{"formula": "GdHg7", "sg": "Fm-3m", "xc": "DFT (r2SCAN)", "largest atomic moment [μB]": 7.52, "magnetisation [T]": 0.50, "size of the spin polarisation at Fermi level [%]": 30, "lead of parallel spins over the best other order [meV per magnetic atom]": 77}
{"formula": "Al4PtRh3", "sg": "I4/mmm", "xc": "DFT (r2SCAN)", "density [g/cm³]": 9.39, "energy above competing phases [meV/atom]": 40, "cohesive energy [eV/atom]": 5.66, "states at Fermi level [per eV per atom]": 0.26}
{"formula": "AuPdZrSi2", "sg": "I-4m2", "xc": "DFT (PBE)", "magnetic moment [μB per atom]": 0.00}
{"formula": "PaRbCsF7", "sg": "P2/c", "xc": "hybrid DFT (HSE06)", "calculated least direct gap [eV]": 6.83}
{"formula": "MoVTiB6", "sg": "P-6m2", "xc": "DFT (r2SCAN)", "magnetic moment [μB per atom]": 0.00}
{"formula": "Ir2CsO6", "sg": "Fd-3m", "xc": "DFT (PBE)", "formation energy [eV per atom]": -0.94}
{"formula": "NiLiKSe2", "sg": "I-4m2", "case": "double counting: fixed, kelvin: 600", "xc": "PBEsol+DMFT at 600 K with a fixed double counting", "magnetic ions' share of the states at the poorer edge of the gap by DMFT, taken as 0 if there is no gap or a wide band sets it [%]": 0.0}
{"formula": "Ca2ScAlO5", "sg": "Cc", "xc": "DFT (r2SCAN)", "shear modulus [GPa]": 65, "Young's modulus [GPa]": 167}
{"formula": "CaSr2TeO6", "sg": "Fm-3m", "xc": "DFT (r2SCAN)", "density [g/cm³]": 5.19, "energy above competing phases [meV/atom]": 45, "cohesive energy [eV/atom]": 5.07}
{"formula": "K2PtAs2", "sg": "Pnma", "xc": "DFT (r2SCAN)", "density [g/cm³]": 4.41, "cohesive energy [eV/atom]": 3.24}
{"formula": "FeBiPbSe4", "sg": "Imm2", "xc": "DFT (r2SCAN)", "formation energy [eV per atom]": -0.41}
{"formula": "Hf2SnO6", "sg": "P42/mnm", "xc": "DFT (r2SCAN)", "calculated band gap [eV]": 3.58}
{"formula": "BaY2F8", "sg": "C2/m", "xc": "hybrid DFT (HSE06)", "volume [Å³ per atom]": 14.1}
{"formula": "AgCsF6", "sg": "R-3m", "xc": "DFT (r2SCAN)", "formation energy [eV per atom]": -1.53}
{"formula": "AgBa4AsTe2", "sg": "I4/mmm", "xc": "DFT (r2SCAN)", "volume [Å³ per atom]": 42.2}
{"formula": "TiFeCo4Si2", "sg": "I41/amd", "case": "double counting: fixed, kelvin: 600", "xc": "PBEsol+DMFT at 600 K with a fixed double counting", "magnetic ions' share of the states at the poorer edge of the gap by DMFT, taken as 0 if there is no gap or a wide band sets it [%]": 0.0}
{"formula": "TcKF6", "sg": "P4_2/mcm", "xc": "r2SCAN+rVV10", "remark": "the magnetic order is undecided", "largest atomic moment [μB]": 1.07, "magnetisation [T]": 0.00, "lead of parallel spins over the best other order [meV per magnetic atom]": -1}
{"formula": "CaHfO3 (calcium hafnate)", "sg": "R3c", "xc": "r2SCANh", "volume [Å³ per atom]": 12.9}
{"formula": "zinc-blende BP", "sg": "F-43m", "xc": "DFT (r2SCAN)", "magnetic moment [μB per atom]": 0.00}
{"formula": "LiNiO2 (lithium nickel oxide)", "sg": "P2_1/c", "experiment": "LiNiO2 (R-3m): density = 4.8 g/cm³", "xc": "r2SCAN+rVV10", "density [g/cm³]": 4.92, "energy above competing phases [meV/atom]": 1, "cohesive energy [eV/atom]": 4.65}
{"formula": "UTa2B6", "sg": "P6/mmm", "xc": "DFT (r2SCAN)", "formation energy [eV per atom]": -0.76}
{"formula": "Ru3PrB2", "sg": "P6/mmm", "xc": "DFT (r2SCAN)", "density [g/cm³]": 9.55, "energy above competing phases [meV/atom]": 49, "states at Fermi level [per eV per atom]": 0.63}
{"formula": "Cs2NaSbF6", "sg": "P4/nmm", "xc": "r2SCAN+rVV10", "density [g/cm³]": 4.56, "energy above competing phases [meV/atom]": 47, "cohesive energy [eV/atom]": 3.94}
{"formula": "ordered Sc2I1.5Cl1.5", "sg": "Cm", "case": "gap: HSE06, wavelength: 589, thickness: 500", "xc": "r2SCAN+rVV10 with independent particles and HSE06's gap", "electronic permittivity by independent particles": 7.47}